Simulation summary

| formula | case | theory | remark | shortest bond length between an Cl atom of the adsorbate and an In atom of the surface [Å] | shortest bond length between an Zn atom of the adsorbate and an O atom of the surface [Å] | shortest donor-H-to-acceptor distance in O-H···Cl hydrogen bonds from the surface [Å] | largest Zn-Cl bond length change upon adsorption [Å] |
|---|---|---|---|---|---|---|---|
| ZnCl₂ on hydroxylated bixbyite In₂O₃(111) with 3.4 bridging OH per nm² | associative (non-dissociative) adsorption at 0.56 nm⁻² | r2SCAN+rVV10 | a bond of the surface opens | 2.62 | 1.95 | 2.37 | 0.295 |